DFT results

r2SCAN run on Eu2BiO2 (I4/mmm) finished: cell volume per atom = 22.7 Å³/atom
HSE06 run on tetragonal Ba2SbH (P4/nmm, #129) finished: theoretical smallest direct gap = 1.19 eV
DD-r²SCANH with spin-orbit coupling run on cubic Li2MoO4 (Fd-3m, #227) finished: theoretical E_gap = 6.98 eV
PBEsol run on AlIn3Sb4 at −1.4% strain finished: energy above the parent binary compounds = 4.7 meV/atom
r²SCAN+rVV10 run on CsPb2Cl9 (P63/mmc) finished: formation enthalpy = -1.12 eV per atom
r²SCAN-D4 run on SiO2 of CHA topology incorporating 6 CF2 linkers finished: Eb(H2O) = 44.0 kJ mol⁻¹, ρ = 1.87 g/cm3
r2SCAN run on trigonal Hf3Mo2C4 (P-3m1, #164) finished: formation enthalpy = -0.71 eV per atom
r2SCAN run on tetragonal PaAl4 (I4/mmm, #139), interstitial hydrogen atom finished: binding energy of an extra hydrogen atom to the host lattice = 0.02 eV, relaxation volume of one H interstitial = 2.7 Å³, total magnetic moment of the cell with one extra H atom relative to the pristine cell = 0.00 μ_B
PET-MAD, on a structure that it relaxed and DFT didn't run on orthorhombic ZrCuSn (Pnma, #62), (101) surface plane finished: MLIP adsorption energy E_ads of C at the MLIP-relaxed geometry = 1.19 eV
r2SCAN run on tetragonal Y2BiO2 (I4/mmm, #139), (103) surface plane finished: specific surface energy = 0.84 J m⁻²
r2SCAN run on EuPd3 (Pm-3m) finished: cell volume per atom = 17.9 Å³/atom
HSE06 run on orthorhombic Li3MgAlTe2Se2 (Pnma, #62) finished: theoretical smallest direct gap = 3.13 eV
PBE run on cubic Li2ThSn (Fm-3m, #225) finished: theoretical E_gap = 0.00 eV
Our DFT code (r²SCAN) run on ZnTe with P impurities at 10^18.8 cm⁻³, grown at 1000 °C under conditions corresponding to 0.1 on a scale from anion-poor (0) to anion-rich (1) finished: log₁₀ of the hole density in cm⁻³ = 18.80, log10 of the compensating charge density in cm⁻³ = 13.9, log₁₀ of the solute saturation concentration in cm⁻³ = 20.43, supersaturation of the dopant = -0.885 eV
HSE06 with spin-orbit coupling run on hexagonal WB2P4 (P63mc, #186) finished: Eg,dir − Eg (HSE06+SOC) = 0.32 eV, Eg(HSE06) − Eg(HSE06+SOC) = 0.27 eV
r2SCAN run on tetragonal Lu2OCl4 (P42/nnm, #134) finished: magnetic moment = 0.00 μB/atom
r2SCAN run on trigonal Pd3H2 (P-3m1, #164), face: (0 0 1) finished: ⟨γ⟩_Wulff = 0.89 J m⁻², percentage of total facet area from the dominant form in the equilibrium morphology = 51 %, flatness of the equilibrium crystal shape = 1.56, elongation of the equilibrium crystal shape = 1, sphericity Ψ of the equilibrium particle shape = 0.87, 5 nm particle formation energy = 0.033 eV per atom
r²SCAN+rVV10 run on Zr2TlC MAX phase finished: magnetic moment = 0.00 μB/atom
r2SCAN run on CuSe (P-3m1) finished: signed distance to the hull of all other phases (positive above) = -21 meV/atom
r2SCAN run on monoclinic MgRh2Te4 (C2/m, #12) finished: magnetic moment = 0.00 μB/atom
r2SCAN run on tetragonal BaNi2B2C (I4/mmm, #139) finished: largest atom-resolved magnetic moment = 0.08 μ_B, saturation magnetisation μ_0M_s = 0.02 T, magnitude of the spin polarisation P at the Fermi energy = 15 %
VASP (PBE) run on germanium in the (001) face of silicon at −3 percent strain with the antimony chemical potential set to Δμ = −0.31 eV finished: E_surf = 0.683 J m⁻², potential at the clearing threshold = -0.811 eV, separation from the nearest phase boundary = 0.50 eV, energy change on segregation = -0.104 eV
VASP (PBEsol with hybrid band edges) run on SnSe, doped with 10^18.8 cm⁻³ Na, grown at 420 °C with anion share 1 finished: log₁₀ of the hole density in cm⁻³ = 18.92, acceptor depth = 0.00163 eV, log10 of the compensating charge density in cm⁻³ = 13.12, supersaturation of the dopant = -0.289 eV
ΔSCF r²SCAN run on OV⁰ (3C-SiC host, strain in %: +0.5, +0.5, −2) finished: ZPL energy = 1.087 eV
PBE run on TiN-gated stack of 1.8-nm-thick HfO2 on 0.4-nm-thick SiO2 whose oxygen layer contains 3 N and whose contact plane contains 1 Pt and 3 Ru finished: ideal work of adhesion = 5.55 J m⁻²
r2SCAN run on Al2O3: the α-Al2O3(0001) surface with 2 F and 2 H added, structure cd1e98 finished: total energy change from the initial state = -0.39 eV
Our DFT code (r²SCAN) run on AlSb with Ge impurities at 10^18.7 cm⁻³, grown at 900 °C under conditions corresponding to 0 on a scale from anion-poor (0) to anion-rich (1) finished: log₁₀ of the hole density in cm⁻³ = 18.70, supersaturation of the dopant = -0.845 eV
VASP (PBEsol with hybrid band edges) run on 10^19.1 cm⁻³ Ga-doped Si after growth at 700 °C in 10^−2.5 bar of hydrogen followed by an anneal at 400 °C finished: log₁₀ of the hole density in cm⁻³ = 19.10, log10 of the compensating charge density in cm⁻³ = 13.45, log₁₀ of the solute saturation concentration in cm⁻³ = 18.90, supersaturation of the dopant = 0.0756 eV
r2SCAN run on hexagonal BaPt5 (P6/mmm, #191) finished: magnetic moment = 0.00 μB/atom
r2SCAN run on strontiofluorite (SrF2), (111) surface plane finished: specific surface energy = 0.44 J m⁻²; vs measured: surface energy = 0.42 J/m² (single crystal, (111) face, cleavage)
optB86b-vdW run on triclinic Pb(AsF6)F3 (P-1, #2) finished: formation enthalpy = -2.01 eV per atom
r²SCAN+rVV10 run on 12R-PbI2 finished: formation enthalpy = -0.73 eV per atom; vs measured: PbI2 (CdI2 type, P-3m1): formation enthalpy = -41.85 kcal/mol (298 K)